Simulation summary

amorphous HfO2 with 6.7 OH per nm², reaction O-H* + acetone → O-(acetone·H)*, 1.19 nm² cell by rev-vdW-DF2//r2SCAN+rVV10 (remark: r2SCAN+rVV10 missed its lab check on barriers; a lower path may exist; one patch of a glass that a learned potential made) -> reaction barrier from the adsorbed state 0.83 eV, transition-state energy relative to the separated reactants -0.06 eV
O-terminated TiN(111) with 1 ML O on the sites of the next N layer and H on 1/3 of the O atoms, reaction O-H* + Ru(C6H6)(chd) → O-Ru(chd)(C6H6·H)* (Ru(C6H6)(chd) = (benzene)(1,3-cyclohexadiene)ruthenium), simulation cell cross-section 0.93 nm² by r2SCAN+rVV10 (remark: this method missed its lab check on barriers) -> reaction barrier from the adsorbed state 2.05 eV, transition-state energy relative to the separated reactants 1.09 eV
amorphous SiO2 with 4.1 OH per nm², MoO2Cl2 adsorbed on a full inhibitor layer of octylphosphonic acid (bound by OctPO3H2 + OH* → PC8H18O3* + H2O; 4.1 per nm²), 1.45 nm² cell by r2SCAN+rVV10 (remark: one patch of a glass that a learned potential made; the slab has a lower form) -> minimum Mo(molecule)–H(inhibitor) distance 3.14 Å, vertical distance of the precursor's Mo above the undisturbed layer's highest heavy atom 0.0 Å, sum of the Bader net atomic charges over the adsorbed molecule -0.01 e